| crystal | space group | case | functional | remark | result |
|---|---|---|---|---|---|
| Ta5Mo | P4/mmm | neutral Ta vacancy (site 1 of 3), 24-atom cell | r²SCAN | - | mean outward shift of the defect site's first shell of neighbours -0.072 Å; largest shift of a host atom 0.088 Å |
| Al6Cu2Mo | P-3m1, no. 164 | neutral copper antisite on the molybdenum site, 36-atom cell | r²SCAN | - | mean outward shift of the defect site's first shell of neighbours -0.064 Å; largest shift of a host atom 0.122 Å |
| CuPd6Nb | P4/mmm, no. 123 | neutral copper antisite on the niobium site, 32-atom cell | r²SCAN | - | mean outward shift of the defect site's first shell of neighbours 0.002 Å; largest shift of a host atom 0.013 Å |
| Cd2Cs2SPo2 | C2/m, no. 12 | neutral cadmium antisite on the polonium site, 28-atom cell | r²SCAN | - | mean outward shift of the defect site's first shell of neighbours 0.074 Å; largest shift of a host atom 0.568 Å |
| Sc2C | R-3m | neutral C vacancy, 36-atom cell | r²SCAN | - | mean outward shift of the defect site's first shell of neighbours 0.101 Å; largest shift of a host atom 0.102 Å |
| AlMoSr4O8 | Cmmm, no. 65 | neutral missing oxygen atom (next to 1 Al), 28-atom cell | r²SCAN | doubtful: the result may have an error that comes from the set-up or the analysis | mean outward shift of the defect site's first shell of neighbours 0.301 Å |
| VTa4N5 | P-6m2, no. 187 | neutral vanadium antisite on the tantalum site (site 2 of 2), 40-atom cell | r²SCAN | - | mean outward shift of the defect site's first shell of neighbours -0.026 Å; largest shift of a host atom 0.046 Å |
| ScTeI | P3m1, no. 156 | neutral missing tellurium atom, 27-atom cell | r²SCAN+D3(BJ) | - | mean outward shift of the defect site's first shell of neighbours 0.150 Å; largest shift of a host atom 0.159 Å |